Calculated properties

According to TM, S(Cl) (4-fold site) in RbAuCl₄ (C2/c) (1 in 24) has a net magnetic moment of the simulation cell (spin only) of 1 μ_B and a largest atomic spin magnetic moment of 0.515 μ_B.